Compound	Symmetry	Functional	Formation enthalpy [eV/atom]
indium gallium aluminum nitride In3Ga2AlN6	P3m1	PET-MAD-S 1.6 (machine-learned potential)	-0.5